Calculated properties

(2×1) Si(100) with one hydrogen atom chemisorbed on each atom of the surface dimers, etch step (*Si)2(*SiH)SiH + H2O2(g) → (*Si)2SiH(OH) + *SiH(OH) (H2O2 breaking the Si-Si dimer bond; biaxially strained by +2%), 1.23 nm² cell; r2SCAN+rVV10; length of the new Si-O bond in the product (shorter of two): 1.63 Å; length of the new Si-O bond in the product (longer of two): 1.68 Å
amorphous MoO3 with 4.1 OH per nm² (a model of molybdenum's native oxide), reaction O-H* + SiMe2(NMe2)2 → O-SiMe2(NMe2)* + HNMe2 (SiMe2(NMe2)2 = bis(dimethylamino)dimethylsilane), 1.46 nm² cell; r2SCAN+rVV10 (remark: one patch of a glass that a learned potential made); length of the new Si-O bond in the product: 1.73 Å